Computed values

Crystal & Symmetry & System & Functional & q$_{Bader}$(Ta) [e] & Atomic magnetic moment of tantalum [μB] & Ω$_{rel}$ [Å3] & Minimum Ta-Si distance [angstrom] & Minimum Ta-Ti distance [angstrom] \\
\hline
TiSi2 & Cmcm & Ta on Si's site, the lowest of the inequivalent sites & r2SCAN meta-GGA & 0.42 & 0 & 9.8 & 2.62 & 2.67 \\